DFT results

Te2Se (space group #160), +1.2% biaxial strain in the (0001) plane | MN15 | computed bandgap: 1.64 eV